DFT results

AgHf14ZrO32 [P1], (010) surface; r2SCAN; γ_surf: 1.47 J m-2
Ca2HfO4 [Pbam], (010) face; r2SCAN; γ_surf: 1.32 J m-2
MgGa2Te4 [I-4], (100) face; r2SCAN; γ_surf: 0.42 J m-2
L12 Pt3Zn [Pm-3m], (111) surface; r2SCAN; γ_surf: 1.55 J m-2
NaCaPt2Ge [Cc], (110) surface; r2SCAN; γ_surf: 0.96 J m-2
ordered BaHf0.5Ti0.5O3 [Fm-3m], (110) face; r2SCAN; γ_surf: 1.32 J m-2
cubic BaVO3, (211) face; r2SCAN; γ_surf: 0.52 J m-2
AgCdGaSe3 [Cm], (010) surface; r2SCAN; γ_surf: 0.29 J m-2
hafnium phosphide [P-6m2], (10-11) face; r2SCAN+rVV10; γ_surf: 1.83 J m-2
double perovskite Ba2YbTaO6, (110) face; r2SCAN; γ_surf: 1.46 J m-2
ZrNi2 [Fd-3m], (111) face, spin-restricted; r2SCAN; γ_surf: 2.11 J m-2
RuSb [Pnma], (210) face; r2SCAN+rVV10; γ_surf: 1.69 J m-2
Sr8Ta15AsO48 [P1], (010) face; r2SCAN; γ_surf: 1.31 J m-2
Nb3Te2 [I4/mmm], (001) face; r2SCAN+D3; γ_surf: 0.32 J m-2
wolframite-type magnesium molybdate, (11-1) face; r2SCAN; γ_surf: 0.75 J m-2
Al3BC [P63/mmc], (0001) surface; r2SCAN (remark: may be polar); γ_surf: 1.81 J m-2
Co7Pt [Fm-3m], (110) face; PBEsol; γ_surf: 2.69 J m-2
CaCu4P2 [R-3m], (0001) surface; r2SCAN; γ_surf: 1.01 J m-2
ZrSn2F8 [P-1], (001) face; r2SCAN+rVV10; γ_surf: 0.15 J m-2
strontium zinc oxide [Pnma], (101) face; r2SCAN+rVV10; γ_surf: 1.11 J m-2
Li2Mg2Ag5 [P-1], (12-1) face; r2SCAN; γ_surf: 0.88 J m-2
Sr5Ti2N6 [C2/c], (11-2) surface; r2SCAN; γ_surf: 0.93 J m-2
TiTaNb [Fmm2], (111) face; r2SCAN; γ_surf: 2.41 J m-2
Nb5InC2 [Immm], (103) face; r2SCAN; γ_surf: 2.10 J m-2